Calculated properties

## amorphous GaZnO_x (Ga/Zn = 2/1), H atom (neighbours Ga at 1.67 Å (which has 4 O), Zn at 1.86 Å (4 O); nearest O at 2.43 and 2.50 Å) at an O vacancy holding one H (charge 0; as H on metal; the missing O was bonded to 2 Ga and 2 Zn; nearest metals Ga at 1.8 Å, Ga at 2.0 Å, Zn at 2.1 Å, Zn at 2.7 Å and Zn at 2.8 Å)
LAK on r2SCAN geometries results
remark: not checked against measurements; a learned potential made the glass; this form is never the stable one in HSE06
A_iso(¹H): 159 MHz
principal hyperfine parameter Aii of ¹H (smallest in magnitude): 154 MHz
second-strongest principal hyperfine coupling to the hydrogen-1 nucleus: 157 MHz
¹H HFCC (largest-magnitude principal component): 165 MHz

## amorphous InGaZnO4 of low density (4.75 g/cm³), H atom (neighbours Ga at 1.61 Å (which has 3 O), Ga at 1.91 Å (4 O); nearest O at 2.31 and 2.47 Å) at an O vacancy with one H 4.1 Å away (charge 0; as H on metal; the missing O was bonded to 1 In and 2 Ga; the metals nearest to the vacant site are In at 1.7 Å, Ga at 2.3 Å, Zn at 2.3 Å, Zn at 3.8 Å and Ga at 3.8 Å)
DFT (r2SCAN) results
remark: not checked against measurements; a learned potential made the glass; this form is never the stable one in HSE06
A_iso(¹H): 13.8 MHz
principal hyperfine parameter Aii of ¹H (smallest in magnitude): 12.4 MHz
second-strongest principal hyperfine coupling to the hydrogen-1 nucleus: 13.4 MHz
¹H HFCC (largest-magnitude principal component): 15.8 MHz